Simulation summary

LaTiNO2 [Pmma]
functional: DFT-r2SCAN
enthalpy of formation: -3.02 eV/atom

Au, -1.2% strain applied along the [110] axis
functional: DFT-PBEsol
remark: doubtful: the k-mesh, or the interpolation on it, may be too coarse
strain energy: -0.116 meV per atom
axial stress under uniaxial loading (tensile positive): -0.954 GPa

Ca2AlGaN2 [I-4m2]
functional: DFT-r2SCAN
energy relative to the P4mm ordering: 4.999 meV per atom

Ir₄Zn₃In₃ [No. 10], at the lattice parameters of Ir₄In₃Pb₃
functional: DFT-r2SCAN
D(E) averaged from about 0.2 eV below to about 0.2 eV above E_F: 0.472 states/eV per atom